Computed values

When unstrained BeS (F-43m) is measured, the band gap is 5.5 eV. At the QSGW level, zinc-blende beryllium monosulfide (+2% biaxial strain in the (110) plane, other dimensions held) shows a computed VBM–CBM gap of 5.00 eV.
At the r²SCAN level, Pd2Au (C2/c) shows a density of states within about 0.2 eV of the Fermi energy of 1.612 states/eV per atom, a directionally averaged bare plasma frequency of 4.560 eV, an orientation-averaged ρλ product of 8.275 10⁻¹⁶ Ω m² and an energy per atom referenced to the I4/mmm structure of 21.90 meV/atom.
At the r2SCAN+D3(BJ)-ATM level, monoclinic SnGa3CN3 (No. 6) shows a formation energy of -0.24 eV per atom.
At the GGA-PBEsol level, VCuPd2 (P4/mmm) (remark: doubtful: the cell and its end members may not have kept one structure) shows an excess enthalpy over a mechanical mixture of P4/mmm VCu3 and P4/mmm VPd3 of -76.56 meV/atom.
According to r²SCAN, tetragonal Al4Ga2NiY (No. 123) has a formation energy of -0.55 eV per atom.
At the r²SCAN level, hexagonal Ta3Te4 (No. 176) shows a volume per atom of 26.1 Å³ per atom.
According to rMS-RPBEl, orthorhombic NbSi (No. 63) has a density of states within about 0.2 eV of the Fermi energy of 0.536 states/eV per atom and an average band velocity magnitude at EF of 5.236 10⁵ m/s.
According to r²SCAN, NaAg2ScCl6 (R-3) has a static dielectric constant of 9.7.